1. Ag2PbSiS2Se2 [C2]: MGGAC hole effective mass mh* harmonically averaged over directions 0.568 m₀
2. InAl2GaP2Sb2 [Pm]: r2SCAN+D3(BJ)+SOC hole effective mass mh* harmonically averaged over directions 0.234 m₀
3. AlVO4 [F-43m]: BLYP (remark: doubtful) hole effective mass mh* harmonically averaged over directions 1.850 m₀
4. Lu2S2Te [Immm]: DFT (PBEsol) hole effective mass mh* harmonically averaged over directions 0.292 m₀, G_Hill 28.17 GPa, isotropic Young's modulus in the Voigt–Reuss–Hill (VRH) scheme 71.36 GPa, Voigt-Reuss-Hill Poisson ratio ν_VRH 0.267, aggregate compressional wave velocity VP 3.657 km s⁻¹
5. CsScO2 [P4/nmm]: r2SCAN-L hole effective mass mh* harmonically averaged over directions 2.849 m₀
6. AlSiO3 [P-31m]: DFT-LDA hole effective mass mh* harmonically averaged over directions 0.825 m₀
7. Be3Hg2ZnS6 [P3m1]: MS0 hole effective mass mh* harmonically averaged over directions 0.619 m₀
8. CsGeF3 [R3c]: DFT-LDA hole effective mass mh* harmonically averaged over directions 1.356 m₀